First-principles data

DFT-r2SCAN predicts that the (111) face of lacunar spinel AlMo₄S₈ (F4̄3m) (remark: may be polar) has a surface energy γ of 0.90 J/m².
DFT-r2SCAN gives the (110) surface of CaPr2Sn2 (P4/mbm) a surface energy γ of 1.04 J/m².